Computed values

Ga4PtRu2 (space group Amm2) was studied in DFT (r2SCAN), where its average volume per atom equals 14 Å3/atom.
Within r2SCAN+U+rVV10, low-temperature orthorhombic lanthanum cuprate is found to have a formation enthalpy of -2.9 eV atom⁻¹.
Within DFT (r2SCAN), a (10-14)-oriented surface of TiFe3N4 (space group R-3m) is found to have a vacuum work function of 5.2 eV.
Within hybrid DFT (HSE06), MgCuAgSiTe4 (space group I-4) is found to have a calculated band gap of 1.5 eV.
Within DFT (r2SCAN), CaSiP2 (space group I-42d) is found to have a D_calc of 2.49 g/cm^3, a signed distance to the hull of all other phases (positive above) of 27 meV/atom and a cohesion energy of 4.18 eV atom⁻¹.
Sn11GdSr4O16 (space group P1) was studied in DFT (r2SCAN), where its formation enthalpy equals -1.9 eV atom⁻¹.
A (11-21)-oriented surface of In3Ir2OsLa3 (space group P-62m) was studied in DFT (r2SCAN) (remark: on the OsIn side of (11−21), nearest to Os), where its CH4 dissociated-state energy with the fragments next to each other (r2SCAN meta-GGA) equals -0.12 eV.
Ta3HfSiB3O16 (space group P-4m2) was studied in DFT (r2SCAN), where its formation enthalpy equals -3.0 eV atom⁻¹.
BeSiAs2 (space group P-4m2) was studied in an optimally tuned hybrid with spin-orbit coupling, where its calculated band gap equals 1.4 eV.
Within DFT (r2SCAN), PdW3 (space group P4/nmm) is found to have a D_calc of 17.52 g/cm^3, a signed distance to the hull of all other phases (positive above) of 121 meV/atom, a cohesion energy of 6.91 eV atom⁻¹ and an electronic DOS g(EF) of 0.92 per eV per atom.
RuNa2O3 (space group C2/c) was studied in DFT (r2SCAN), where its D_calc equals 4.88 g/cm^3, its signed distance to the hull of all other phases (positive above) equals -15 meV/atom and its cohesion energy equals 4.37 eV atom⁻¹.
Within DFT (r2SCAN), AlZn3CuPt9Ni2 (space group Pmmm) is found to have a formation enthalpy of -0.5 eV atom⁻¹.